Calculated properties

Compound, Case, Method, Remark, "abs. IP polar displacement, cations vs. anions, film center [angstrom]", out-of-plane cation–anion polar displacement magnitude δ⊥ at the film center [angstrom]
"freestanding Hf0.5Zr0.5O2 membrane with (110) faces and 6 cation layers, derived from the tetragonal P42/nmc polymorph", "indexed with a = 3.6 Å, b = 3.6 Å, c = 5.2 Å, alternating Hf/Zr layers, coverage of 1 NH3 per 26 Å² surface cell on each side", r2SCAN+rVV10, not checked against measurements; it may have no barrier to the lower form; only metastable, 0.036, 0.000
"freestanding HfO2 membrane with (100) faces and 8 cation layers, derived from the tetragonal P42/nmc polymorph", "reference cell for hkl: 3.6 × 3.6 × 5.2 Å, adsorbate loading per face: 2 H2O per 37 Å²", r2SCAN+rVV10, not checked against measurements, 0.030, 0.000
"freestanding ZrO2 membrane with (112) faces and 10 cation layers, derived from the tetragonal P42/nmc polymorph", "indices based on a 3.6 × 3.6 × 5.2 Å unit cell, bare surfaces", r2SCAN+rVV10, not checked against measurements, 0.024, 0.000